Mg2ScGe (space group P4/mmm) by DFT-r2SCAN -> mean Bader charge (Sc) 1.23 e, mean Bader charge (Ge) -2.73 e
Pd2NiCa2 (space group Immm) by DFT-r2SCAN -> mean Bader charge (Ca) 1.35 e, mean Bader charge (Ni) -0.47 e, mean Bader charge (Pd) -1.11 e
SnFr2Cl4 (space group I4/mmm) by r²SCAN+rVV10 -> mean Bader charge (Fr) 0.89 e, mean Bader charge (Sn) 1.32 e, mean Bader charge (Cl) -0.77 e
Be2CeBa2As4 (space group C2/m) by r²SCAN+rVV10 -> mean Bader charge (Ba) 1.32 e, mean Bader charge (Ce) 1.63 e, mean Bader charge (Be) 1.52 e, mean Bader charge (As) -1.82 e